Calculated properties

the third intermediate in the aqueous cleavage of the Si-N bond of Si(NH2)3-NH2 (a cluster model of silicon nitride) by F⁻, 4 further explicit waters, etchant at 1 mol/L, associative path; at this point: adduct by ωB97M-V/SMD//B3LYP-D4 -> Wiberg bond order (WBO) of the silicon–nitrogen bond to the leaving group 0.42, partial charge on the central Si from IAO population analysis 1.76 e, q_IAO(leaving N) -0.79 e, new-bond Si–F Wiberg index 0.47
monoclinic hafnium oxide, Ba–Cu defect pair (Ba_Hf–Cu_i), charge 0, spin 1/2, about C1 symmetry, nucleus: Cu with 4 O at 1.90 to 1.93 Å and 2 Hf at 2.55 to 2.56 Å, part of the defect and with the most spin by r2SCAN on HSE06 geometries -> integrated spin magnetization in the atom's Voronoi volume 0.558 electrons
the reaction MoF6* → MoF5* + F* on Mo(321) precovered with 10.8 F per nm², 1.11 nm² cell by optB88-vdW//rev-vdW-DF2 (remark: the same calculation in rev-vdW-DF2 missed its lab check on clean surfaces' barriers; any barrier to entering the layer is left out) -> ETS − E(gas-phase reactant) -0.81 eV
reactant complex (RC) of the oxidative addition Pt(CH3)2(CO)(g) + HI(g) → PtH(CH3)2I(CO)(g), calculated as a singlet by PBE0-D3(BJ)//ωB97X-D3(BJ) (remark: not checked against measurements) -> 298 K enthalpy referenced to the isolated reactants -59.9 kJ/mol
clean Ge(100)-p(2×2) with buckled dimers, surface Ge atom (bonded to 3 Ge, and to As of the adsorbate; 0.7 Å below the adsorbate-free surface's top heavy atom) beside intact adsorbed AsH3, adsorbed at a surface density of 0.78 × 10¹⁴ per cm² by PBEsol ΔSCF on r2SCAN+rVV10 geometries (remark: its lab check passed, but had no case like this; a 3p hole stands in for the 3d one; at best metastable, as a reacted form is lower) -> Ge 3d5/2 BE (vs. E_vac of the adsorbate-free surface, one-point calibration to experiment) 34.15 eV, Ge 3d5/2 core-level shift with respect to the substrate line 0.32 eV
amorphous indium gallium zinc oxide with an atomic ratio of In:Ga:Zn = 2:1:3, Zn atom (bonded to 4 O; 3.49 Å from the defect) at an O vacancy (charge 0; the missing O was bonded to 3 In and 1 Zn; nearest metals Zn at 1.9 Å, In at 1.9 Å, In at 2.1 Å, In at 2.3 Å and Ga at 3.3 Å) by HSE06 on r2SCAN geometries (remark: such values missed their lab check; a learned potential made the glass) -> nuclear quadrupole coupling constant C_Q of ⁶⁷Zn 13.0 MHz
surface reaction H2O* → OH* + H* over θ-CuAl2(101) (Al/Cu termination) by harmonic transition-state theory on optB88-vdW//rev-vdW-DF2 (remark: the same calculation in rev-vdW-DF2 missed its lab check on barriers) -> log10(kf/s⁻¹) at 200 °C 10.2, log10(kf/s⁻¹) at 300 °C 10.6, log10(kf/s⁻¹) at 400 °C 11.0, log10 of the reverse rate constant in s⁻¹ at 300 °C, per site at unit coverages 1.7, log10 of the reactive sticking coefficient at 300 °C -0.6
aqueous-phase Si–N bond scission by HF + H3O⁺ in the SiCN model cluster SiF3-N(CH3)SiH3, 3 more waters included explicitly, 1 mol dm⁻³ etchant with its components already associated, proceeds associatively by r2SCAN-D4/SMD//B3LYP-D4 (remark: this method missed its lab check; rough, as its top isn't a saddle; ωB97M-V's Si-N barriers are far below those from measured etch rates) -> ΔG‡ at 25 °C (maximum rise in G from the reactants or any prior on- or off-path minimum) 50.7 kJ/mol, log10(k_Eyring/s⁻¹) per bond at 25 °C with 1 mol/L pre-associated etchant 3.9